Simulation summary

## monoclinic HfZr3S6 (hafnium zirconium sulfide) [C2/m, monoclinic], Te_S (site 2 of 2), site fraction 1/18
DFT-PBEsol results
substitution energy E_sub: 1.7 eV

## 1T-TiS2, Pd_Ti, site fraction 1/9
r²SCAN+rVV10 results
substitution energy E_sub: 4.2 eV

## Mg3BN3 [P63/mmc], Ta substituting for Mg (3-fold site), 1 in 24
BEEF-vdW results
remark: doubtful: it includes the strain energy of another functional's geometry
substitution energy E_sub: 3.0 eV

## Sc5Ge2Te2 [Cmce], Sn substituting for Ge, 1 in 8
SOGGA results
remark: doubtful: it includes the strain energy of another functional's geometry
substitution energy E_sub: 0.6 eV

## orthorhombic Mg-Zr-Rh compound MgZrRh [Pnma, orthorhombic], Cu_Rh, site fraction 1/8
MACE-MPA-0 (machine-learned potential) results
substitution energy E_sub: 1.3 eV

## monoclinic Ti-Zn-Al compound Ti5ZnAl2 [C2/m, monoclinic], Cd_Al, site fraction 1/8
PET-OMat-S (machine-learned potential) results
substitution energy E_sub: 1.0 eV

## hexagonal K-Ag compound KAg2 [P63/mmc, hexagonal], Hf_K, site fraction 1/12
WC results
remark: doubtful: it includes the strain energy of another functional's geometry
substitution energy E_sub: 1.7 eV

## cubic Ba-Zn-Sn compound Ba2ZnSn [Fm-3m, cubic], Ca_Ba, site fraction 1/16
PET-OMat-S (machine-learned potential) results
substitution energy E_sub: 0.1 eV

## trigonal MoN (molybdenum nitride) [P31c, trigonal], Pt_Mo (site 1 of 2), site fraction 1/24
r²SCAN+SOC results
remark: doubtful: it includes the strain energy of another functional's geometry
substitution energy E_sub: 4.1 eV

## monoclinic Cd5S3Te2 [Cm, monoclinic], Cl_S (site 3 of 3), site fraction 1/9
DFT (r2SCAN) results
substitution energy E_sub: 0.6 eV

## trigonal Mg3Nb6O11 (magnesium niobium oxide) [P-3m1, trigonal], W_Nb, site fraction 1/12
DFT-PBEsol results
substitution energy E_sub: 1.6 eV

## shandite-type Pd3Pb2Se2, Ge_Pb (6-fold site), site fraction 1/8
hybrid DFT (HSE06) results
remark: doubtful: it includes the strain energy of another functional's geometry
substitution energy E_sub: 1.0 eV

## tetragonal CaNiAgGe (calcium nickel silver germanide) [P4/nmm, tetragonal], Ga_Ge, site fraction 1/8
PET-MAD-S 1.6 (machine-learned potential) results
substitution energy E_sub: 0.3 eV

## trigonal Mg2Cd3ZnS6 (magnesium cadmium zinc sulfide) [P3m1, trigonal], In_Cd (site 1 of 3), site fraction 1/12
N12 results
remark: doubtful: it includes the strain energy of another functional's geometry
substitution energy E_sub: 1.2 eV

## tetragonal Ba-Mg-Zn compound Ba3Mg2Zn [P4/mmm, tetragonal], Ga_Zn, site fraction 1/4
hybrid DFT (HSE06) results
substitution energy E_sub: -0.4 eV

## Ti3Ir2NiAl3 [P-62m], Ga substituting for Al, 1 in 9
hybrid DFT (HSE06) results
substitution energy E_sub: 0.1 eV